First-principles data

B1 strontium sulphide(110) (d_slab = 8.5 Å) was studied in SCAN, where its calculated E_g equals 2.7 eV. As measured, bulk SrS (Fm-3m) has a band gap of 4.1 eV (298 K).